Task: estimate the transition-state theory on rev-vdW-DF2//r2SCAN+rVV10 (no better than guessing on published processes) result for the initial uptake of bis(ethylcyclopentadienyl)ruthenium after the inhibitor butylphosphonic acid (100 Pa; a full layer wherever it stays) on amorphous WO3 with 4.1 OH per nm² (a model of tungsten's native oxide) versus methylated amorphous SiO2 (a model of SiOCH), with 2.8 Si-CH3 and 1.4 OH per nm² (precursor pressure of 10 Pa) (remark: this method missed its lab check on sticking probabilities; first steps on ideal surfaces, not a film's selectivity; one patch of a glass that a learned potential made; the slab may have a lower form; this approach missed its lab check on selectivity; uptake on oxidised W is rough).
Answer: log10(rate on oxidised W / rate on SiOCH) at 150 °C 6.5, log10(rate on oxidised W / rate on SiOCH) at 250 °C 4.9 and log10(rate on oxidised W / rate on SiOCH) at 350 °C 4.0